{"formula": "V4O5F7", "sg": "#1", "xc": "r2SCAN+U", "electron density of states mass [m_e]": 4.0, "effective density of conduction states at 300 K [per cm³]": 2e+20, "distance to the next conduction band of its spin [eV]": 0.36, "hole mass [m_e]": 22, "hole density of states mass [m_e]": 18, "effective density of valence states at 300 K [per cm³]": 1.9e+21}
{"formula": "Al7Au3Nd", "sg": "#167", "xc": "DFT (r2SCAN)", "permittivity at 633 nm (ε1)": 5.7, "permittivity at 633 nm (ε2)": 32}
{"formula": "VU3K3Se8", "sg": "#166", "xc": "r2SCAN+rVV10", "nearest neighbours (V–Se) [Å]": 2.73, "nearest neighbours (U–Se) [Å]": 2.86, "nearest neighbours (K–Se) [Å]": 3.25}
{"formula": "SnPdSb", "sg": "#216", "xc": "DFT (r2SCAN)", "remark": "elastically unstable", "elastic constant (C11) [GPa]": 124, "elastic constant (C12) [GPa]": 74.6, "elastic constant (C44) [GPa]": -6.2}